Computed values

r2SCAN gives NiAgPt (Imma) (at p = 4.5 GPa) a net magnetic moment of 0.30 μB/atom.